crystal, space group, system, theory, remark, shortest Bi–neighbor distance in the first coordination shell [Å], longest Bi bond length in the first coordination shell [Å]
BiAs2InSe2Te4, Pm, -, r2SCAN+rVV10, -, 2.908, 3.190
Ga4As3Bi, P-43m, [001]–[110] shear strain: +4.5%, GGA-PBEsol, "doubtful: the k-mesh, or the interpolation on it, may be too coarse", 2.629, 2.668
SrBi2O4, C2/m, -, HSE06+D3, -, 2.005, 2.265